DFT results

We ran scalar-relativistic r2SCAN on a neutral Cl atom interacting with a neutral Ba atom in vacuum (lowest electronic state found, spin-unrestricted) and found that its net number of unpaired spins (0.35 Å apart) is 1, its net number of unpaired spins (0.4 Å apart) is 1, its net number of unpaired spins (0.45 Å apart) is 1, its net number of unpaired spins (0.5 Å apart) is 1, its net number of unpaired spins (0.6 Å apart) is 1 and its net number of unpaired spins (0.7 Å apart) is 1.
When dissociative electron attachment to gas-phase GeH2(PH3) producing GeH2⁻ and PH3 is calculated with CCSD(T)//ωB97X-D3(BJ) (remark: not checked against measurements), the thermochemical threshold energy at 0 K is -0.27 eV.
We ran HSE06 on r2SCAN geometries on an O atom (neighbours Ga at 1.80 Å (which has 5 O), Ga at 1.86 Å (4 O), In at 2.07 Å (4 O); 3.74 Å from the defect) at an O vacancy holding one H (charge 0; as H on metal; the missing O was bonded to 3 In; nearest metals In at 1.9 Å, In at 2.1 Å, Ga at 3.2 Å, In at 3.3 Å and In at 3.5 Å) in indium gallium oxide (amorphous, 1 In per 1 Ga) (remark: not checked against measurements; a learned potential made the glass; it may ionize in a larger cell; this form is never the stable one in HSE06) and found that its isotropic ¹⁷O hyperfine coupling is -60.5 MHz, its principal ¹⁷O hyperfine value (smallest in size) is -49.2 MHz, its principal ¹⁷O hyperfine value (middle in size) is -49.5 MHz and its principal ¹⁷O hyperfine value (largest in size) is -83.0 MHz.
We ran transition-state theory on rev-vdW-DF2//r2SCAN+rVV10 on the reaction SiMe2(NMe2)2 → C6H17N2Si* + H* (by C-H scission; SiMe2(NMe2)2 = bis(dimethylamino)dimethylsilane) on clean (111) facet of Pt (1.07 nm² cell, gas at 10 Pa) (remark: this method missed its lab check on sticking probabilities; assumes that the H is carried off; its electronic state is in doubt) and found that its log10 of the net rate per site in s⁻¹, ignoring competing reactions (150 °C) is 4.3, its log10 of the net rate per site in s⁻¹, ignoring competing reactions (250 °C) is 4.2, its log10 of the net rate per site in s⁻¹, ignoring competing reactions (350 °C) is 3.5 and its log10 of the net rate per site in s⁻¹, ignoring competing reactions (450 °C) is 2.5.
We ran ωB97X-D3(BJ) on the metathesis reaction Al(CH3)3 + Si2H6 → AlH(CH3)2 + CH3SiH2SiH3 in the gas phase and found that its activation entropy at 298 K and 1 bar (from separated reactants, singlet path) is -176.1 J/(mol K) and its zero-point contribution to the activation enthalpy (from separated reactants, singlet path) is 12.9 kJ/mol.
We ran rev-vdW-DF2 on the reaction RhF6(g) + (CH3)3CNH2(g) → Rh(s) + CH3CCH(g) + HCN(g) + 6 HF(g) (remark: this method missed its lab check, putting depositions too far uphill) and found that its electronic reaction energy is -1.85 eV, its reaction free energy with each gas at 1 bar (200 °C) is -6.53 eV, its reaction free energy with each gas at 1 bar (300 °C) is -7.42 eV and its reaction free energy with each gas at 1 bar (400 °C) is -8.31 eV.
When an O atom (bonded to 1 In, 1 Ga and 1 Zn; 2.38 Å from the defect) at an O vacancy holding one H (charge +1; as H on metal; the missing O was bonded to 3 In and 1 Ga; nearest metals Ga at 1.9 Å, In at 2.3 Å, In at 2.4 Å, In at 2.5 Å and In at 3.0 Å) in low-density a-InGaZnO4 (ρ = 5.53 g/cm³) is calculated with r2SCAN (remark: not checked against measurements; a learned potential made the glass; without the cell's charged background, about 0.2 eV higher per unit of positive charge; with the core hole its sign may differ), the initial-state O 1s binding-energy shift (relative to its element's mean in the defect-free film) is -0.03 eV and the initial-state O 1s binding-energy shift (relative to the same atom without the defect) is 0.36 eV.
When the reaction Ir(C2H4)2(Cp)* → Ir(C2H4)2* + (Cp)* on Ir(211) is calculated with optB88-vdW//rev-vdW-DF2 (remark: the same calculation in rev-vdW-DF2 missed its lab check; it probably has a faster way to split; DFT didn't follow the whole path), the activation barrier from the adsorbed reactant is 0.56 eV and the energy of the transition state relative to the gas-phase reactant is -2.95 eV.
When scission of surface-bound CCCCC into surface-bound CCCC and a carbon adatom on the Al/Rh termination of RhAl(110) is calculated with harmonic transition-state theory on optB88-vdW//rev-vdW-DF2 (remark: the same calculation in rev-vdW-DF2 missed its lab check on barriers), the log10 of the forward rate constant in s⁻¹ (200 °C) is -11.0, the log10 of the forward rate constant in s⁻¹ (300 °C) is -7.0, the log10 of the forward rate constant in s⁻¹ (400 °C) is -4.1 and the log10 of the backward rate constant in s⁻¹ (300 °C, per site at unit coverages) is 2.0.
When an O atom (bonded to 3 In and 1 Zn; to 2 In and 1 Zn without the defect; 2.52 Å from the defect) at an O vacancy holding one H (charge -1; as H on metal; the missing O was bonded to 3 In and 1 Zn; nearest metals In at 2.0 Å, In at 2.1 Å, Zn at 2.3 Å, In at 2.5 Å and Zn at 3.3 Å) in amorphous phase of In-Ga-Zn-O with 2:1:1 cation stoichiometry is calculated with HSE06 on r2SCAN geometries (remark: such values missed their lab check; a learned potential made the glass; it may ionize in a larger cell; metals trap two of the electrons, and in HSE06 such forms are almost never as stable as charge +1; includes a lasting rearrangement of the glass), the quadrupole coupling C_Q of ¹⁷O is -2.26 MHz.
We ran PBE0-D3(BJ)//ωB97X-D3(BJ) on gaseous CdI2 (name: cadmium diiodide) (remark: not checked against measurements) and found that its adiabatic ionization energy is 9.23 eV and its adiabatic electron affinity is 1.66 eV.
We ran transition-state theory on optB88-vdW//r2SCAN+rVV10 on bis(cyclopentadienyl)dimethylhafnium adsorbed on a full inhibitor layer of acetic acid (bound by AcOH → C2H3O2* + ½ H2; 7.4 per nm²), less one molecule per cell, on clean (110) facet of W (1.48 nm² cell, gas at 10 Pa) (remark: not checked against measurements; with estimated vibrations) and found that its log10 of the equilibrium fractional coverage by the intact molecule, ignoring reactions (250 °C) is -8.9.